At the r2SCAN+rVV10//rev-vdW-DF2 level, cyclo[C(CHC)CCHCHCH]* + O* → cyclo[C(CHC)CCCHCH]* + OH* on Ru(0001) (remark: not checked against measurements) shows a ΔE_rxn (species adsorbed separately) of 0.70 eV.

According to ωB97M-V//r2SCAN+rVV10, the reaction Mo(CO)6 → Mo(CO)5* + CO on hydrogen-terminated 4H-SiC(0001) surface with one H bonded to each topmost Si (0.98 nm² cell) (remark: not checked against measurements; on the hexagonally stacked one of this polytype's two terraces) has an E(adsorbed products) − E(separated reactants) of 0.47 eV, a reaction energy to the fully separated products, referenced to the separated reactants of 0.63 eV and an E_des of the gaseous product of 0.17 eV.

According to r2SCAN+rVV10//rev-vdW-DF2, the surface reaction Ti(CH3)F3(ads) + H(ads) → TiF3(ads) + CH4(ads) on γ-TiAl(110), Al-terminated (remark: this method puts whole depositions too far uphill; the energy of spin polarization is rev-vdW-DF2's; the slab's lower magnetic state isn't used) has a ΔE_rxn (species adsorbed separately) of 0.71 eV.

According to r2SCAN+rVV10//rev-vdW-DF2, BH2OC(CH3)(CHC(CH3)(O))* → BH2* + acac* on Ir(111) (acac: acetylacetonate) (remark: not checked against measurements) has a ΔE_rxn (species adsorbed separately) of 0.36 eV.

According to HSE06-D3(BJ)//r2SCAN+rVV10, the reaction O-H* + RuO4 → O-RuO3(OH)* at a full inhibitor layer of octylphosphonic acid (bound by OctPO3H2 + OH* → PC8H18O3* + H2O; 4.1 per nm²), less one molecule per cell, on amorphous SiO2 with 4.1 OH/nm² (1.45 nm² cell) (remark: not checked against measurements; one patch of a glass that a learned potential made; the reference layer relaxed to a lower form; the slab has a lower form) has an E(adsorbed products) − E(separated reactants) of 0.81 eV.

According to RPBE//rev-vdW-DF2, the dissociation of adsorbed CH2CHO into adsorbed CHCHO and H on W(110) (remark: not checked against measurements) has a ΔE_rxn (species adsorbed separately) of -0.51 eV.

According to rev-vdW-DF2, MoO2(NH2)Cl2*-to-MoO2(HCl)(NH)Cl* conversion on Mo/N-terminated beta-Mo2N(001) (remark: this method puts whole depositions too far uphill) has a ΔE_rxn (species adsorbed separately) of 1.35 eV.

At the rev-vdW-DF2 level, splitting of CH3N(CH)CH2* into CH3NCH* + CH2* on the mixed aluminum/iridium-terminated IrAl(110) surface (remark: not checked against measurements) shows a ΔE_rxn (species adsorbed separately) of 0.32 eV.